Ti (Im-3m) by RPBE (remark: doubtful: it includes the strain energy of another functional's geometry) -> energy relative to hcp 119.5 meV per atom